compound & symmetry & system & functional & result \\
\hline
NaCuO & I4/mmm & temperature: 300 & r2SCAN+U & phonon thermal conductivity κ$_{ph}$ in the direction where it is highest, from the Boltzmann equation with r2SCAN+U at room temperature 5.38 W m-1 K-1; κ$_{l}$,avg (300 K, isotopically pure, BTE, r²SCAN+U) 5.35 W m-1 K-1; Γ$_{4ph}$/Γ$_{total}$ of heat-carrying phonons at room temperature (r2SCAN+U, BTE) 10.6 %; phonon mean free path at 50% cumulative lattice thermal conductivity at room temperature (BTE, r2SCAN+U) 26.5 nm; BTE-calculated LTC along the a axis at room temperature using r2SCAN+U 5.27 W m-1 K-1; κ$_{lat}$,b (300 K, BTE, r²SCAN+U) 5.27 W m-1 K-1 \\
Ga$_{2}$Te$_{5}$ (digallium pentatelluride) & P4/nnc & temperature: 300 & derived from AMSET without the carriers' screening of phonons (r2SCAN's bands fitted to HSE06's, with spin-orbit coupling), and from the phonons' Boltzmann equation (r2SCAN+rVV10) & peak p-type ZT at 600 K with the lattice thermal conductivity scaled from 300 K 0.49 \\
ZrNbC & P4/nmm & spin-orbit: if heavy & isotropic Eliashberg theory in r2SCAN & r2SCAN-based isotropic Migdal–Eliashberg critical temperature corrected for spin-orbit interaction where applicable 9.5 K \\
YBeSi$_{2}$ & Cmcm & - & r2SCAN+rVV10 & formation enthalpy -0.47 eV atom⁻¹ \\
Ni$_{4}$Nb$_{2}$O$_{9}$ & Pnna & - & r2SCAN+U & magnetic moment per atom 0.00 Bohr magnetons per atom \\
ordered MnCoGe$_{0.25}$Si$_{0.75}$ & Pm & - & DFT-r2SCAN & largest atomic magnetic moment 3.44 Bohr magnetons; net magnetization 1.26 T; absolute DOS spin polarization at E$_{F}$ 41 %; energy advantage of parallel spin alignment over the best alternative arrangement 36 meV per magnetic atom \\
IrPdIn2 & Fm-3m & - & DFT-r2SCAN & bulk modulus K 164 GPa \\
CsVSe$_{2}$ & P-1 & - & DFT-r2SCAN & largest atomic magnetic moment 1.52 Bohr magnetons; net magnetization 0.00 T; energy advantage of parallel spin alignment over the best alternative arrangement -29 meV per magnetic atom \\
Si$_{3}$B$_{4}$O$_{12}$ & P1 & - & r2SCAN+rVV10 & bulk modulus K 24 GPa \\
Y3C12Se2 & P-3m1 & - & phonons alone in PBEsol, at 300 K & electronic mean free path ℓ at room temperature 6.5 nm \\
CsCaWReO$_{8}$ & P3m1 & - & DFT-r2SCAN & formation enthalpy -2.40 eV atom⁻¹ \\
ZnAl$_{2}$As$_{2}$S & Cmc2$_{1}$ & - & DFT-HSE06 & V/N 21.9 Å³/atom \\